r2SCAN run on polar orthorhombic (Pca21) ZrO2 with Be on 3.12% of the cation sites and compensating vacancies on 1.56% of the O sites, (111) film at +2% biaxial strain, one quasi-random Zr31BeO63 cell, single domain, axis 1 the long one and 3 along the polarization as counted from fluorite (remark: not checked against measurements; the polar phase is strongly distorted) finished: elastic stiffness coefficient c11 (Voigt notation) = 245 GPa, elastic stiffness coefficient c22 (Voigt notation) = 347 GPa, elastic stiffness coefficient c33 (Voigt notation) = 354 GPa, elastic stiffness coefficient c23 (Voigt notation) = 106 GPa, elastic stiffness coefficient c13 (Voigt notation) = 67 GPa, elastic stiffness coefficient c12 (Voigt notation) = 84 GPa
PBEsol run on wurtzite ZnO with Ca on 8.33% of the cation sites, (0001) film at +2% biaxial strain, one quasi-random Zn44Ca4O48 cell, single domain (remark: not checked against measurements) finished: elastic stiffness coefficient c11 (Voigt notation) = 186 GPa, elastic stiffness coefficient c12 (Voigt notation) = 111 GPa, elastic stiffness coefficient c13 (Voigt notation) = 98 GPa, elastic stiffness coefficient c33 (Voigt notation) = 149 GPa, elastic stiffness coefficient c44 (Voigt notation) = 39 GPa